Computed values

formula; case; functional; remark; result
splitting of CHC(C)O* into co-products CCO* and CH* on the (100) face of iridium; -; optB88-vdW//rev-vdW-DF2; not checked against measurements; reaction energy with each species adsorbed separately -0.90 eV
amorphous indium-zinc oxide (1:1 In:Zn); "O atom (bonded to 3 In and 1 Zn; 2.92 Å from the defect) at an O vacancy holding two H (charge 0; as two H on metals; the missing O was bonded to 2 In and 2 Zn; nearest metals Zn at 2.0 Å, In at 2.1 Å, Zn at 2.5 Å, In at 2.7 Å and In at 3.4 Å)"; r2SCAN meta-GGA; "such values missed their lab check; a learned potential made the glass; the structure isn't a minimum in HSE06"; "C_Q (e²qQ/h) of ¹⁷O -2.51 MHz; quadrupolar asymmetry parameter ηQ 0.62"